DFT results

| Formula | Symmetry | Functional | Remark | Result |
|---|---|---|---|---|
| InSi$_{6}$ | P$\bar{3}$m1 | r2SCAN | - | E$_{form}$ 0.01 eV atom⁻¹ |
| Fe$_{2}$MgSr | I4/mmm | r2SCAN | - | highest magnetic moment on any atom 2.96 μB; saturation magnetisation μ_0M_s 0.00 T; absolute DOS spin polarization at E$_{F}$ 0.00 %; energy gain of the FM state over the most stable alternative spin configuration -9 meV per magnetic atom |
| NiFe$_{3}$ | Pm$\bar{3}$n | r2SCAN | - | bulk modulus B 183 GPa |
| Mg3Rh2Sb4 | P3m1 | r2SCAN+rVV10 | - | density 6.44 g/cc; ΔE vs. competing phases 79 meV per atom |
| NbLi$_{4}$O$_{5}$ | P1 | HSE06 | - | computed lowest direct bandgap 4.48 eV |
| BaCoGaN2 | P21 | r2SCAN | - | E$_{form}$ -0.49 eV atom⁻¹ |
| Zn$_{3}$O$_{2}$S | P3 | r2SCAN+rVV10 | - | V/N 14.1 Å3/atom |
| Sn$_{2}$Al$_{3}$Nb$_{15}$(100) surface | P4$_{2}$/m | r2SCAN | - | surface formation energy 2.04 J/m2 |
| Mo3Co | Pm-3n | r2SCAN | - | V/N 14.5 Å3/atom |
| In$_{5}$Gd$_{3}$O$_{12}$ | P31m | r2SCAN | - | bulk modulus B 157 GPa |
| Ga$_{2}$Ag$_{3}$P$_{3}$ | Pm | r2SCAN+rVV10 | - | V/N 19.1 Å3/atom |
| Co$_{3}$Ta$_{2}$Si | Cmcm | r2SCAN | - | V/N 12.5 Å3/atom |
| FeNb$_{2}$ | P$\bar{3}$m1 | r2SCAN | - | density 8.48 g/cc; ΔE vs. competing phases 121 meV per atom; cohesive energy of the solid 5.74 eV atom⁻¹; density of states at the Fermi energy 0.95 per eV per atom |
| BeCo$_{5}$Mn$_{2}$ | Amm2 | r2SCAN | - | computed band-gap energy 0.00 eV |
| Mn$_{2}$CoBiO$_{6}$ | C222$_{1}$ | r2SCAN+U+rVV10 | - | density 6.89 g/cc; ΔE vs. competing phases 61 meV per atom |
| V$_{5}$Sr$_{3}$O$_{12}$ | Ia$\bar{3}$d | r2SCAN+U | - | shear modulus of elasticity 58 GPa; E-modulus 150 GPa |
| Ba4MnFeNbSbO12 | P42mc | r2SCAN | - | density 6.60 g/cc; ΔE vs. competing phases 17 meV per atom; cohesive energy of the solid 5.60 eV atom⁻¹ |
| TiAlN | R3m | r2SCAN | - | V/N 12.6 Å3/atom |
| Fe$_{4}$YBaSi$_{4}$ | P4/mmm | r2SCAN | - | highest magnetic moment on any atom 2.04 μB; saturation magnetisation μ_0M_s 0.00 T; absolute DOS spin polarization at E$_{F}$ 0.00 %; energy gain of the FM state over the most stable alternative spin configuration -26.6 meV per magnetic atom |
| ZrSc$_{2}$Y$_{2}$P$_{3}$ | P2$_{1}$/c | r2SCAN | the magnetic order is undecided | highest magnetic moment on any atom 0.12 μB; saturation magnetisation μ_0M_s 0.03 T; absolute DOS spin polarization at E$_{F}$ 5 %; energy gain of the FM state over the most stable alternative spin configuration 1 meV per magnetic atom |
| La$_{2}$Ba$_{3}$Sb$_{4}$ | P4$_{1}$ | r2SCAN | - | V/N 38.3 Å3/atom |
| Ga5Ge2 | Pbca | r2SCAN | - | V/N 23.7 Å3/atom |
| BiIn$_{2}$BaSb | Pnma | r2SCAN+rVV10 | - | shear modulus of elasticity 21 GPa; E-modulus 53 GPa |
| AlZnN | P3 | r2SCAN | - | computed band-gap energy 0.00 eV |
| Al$_{2}$CaSiC$_{3}$ | Pnma | HSE06 | - | computed band-gap energy 1.70 eV |
| Ta$_{3}$O$_{4}$N | C2/m | r2SCAN | - | density 10.60 g/cc; ΔE vs. competing phases 223 meV per atom; cohesive energy of the solid 7.30 eV atom⁻¹ |
| Fe$_{2}$Mn$_{3}$Li$_{5}$N$_{5}$ | Pmn2$_{1}$ | LDA | the magnetic order is undecided | magnetic moment 0.12 μ_B/atom |
| MnSO3 | R-3 | r2SCAN+U | - | bulk modulus B 68 GPa |
| Ti$_{2}$SeS$_{2}$ | P$\bar{1}$ | r2SCAN+rVV10 | - | V/N 18.1 Å3/atom |
| Ta$_{3}$N$_{3}$SeS$_{2}$ | C2/m | B3LYP | - | E$_{form}$ -1.13 eV atom⁻¹ |
| Y2CoSe2F4 | R3m | r2SCAN+rVV10 | - | density 5.45 g/cc; ΔE vs. competing phases 94 meV per atom; cohesive energy of the solid 5.59 eV atom⁻¹ |
| Nb$_{4}$As$_{3}$(001) surface | Cmcm | r2SCAN | - | surface formation energy 1.61 J/m2 |